InS monolayer with the GaSe structure on polar monolayer In₂S₃ with the α-In₂Se₃ structure, 1×1 on 1×1 cells, the polar layer strained to fit, the polar layer's dipole away from GaSe-type InS, which lies on its sixfold side
functional: rev-vdW-DF2 with spin-orbit coupling
remark: not checked against measurements
valence band offset (GaSe-type InS's edge minus the polar layer's): 0.647 eV
valence band edge of GaSe-type InS relative to the vacuum below the polar layer: -5.116 eV
conduction band offset (GaSe-type InS's edge minus the polar layer's): 1.002 eV
conduction band edge of GaSe-type InS relative to the vacuum below the polar layer: -3.555 eV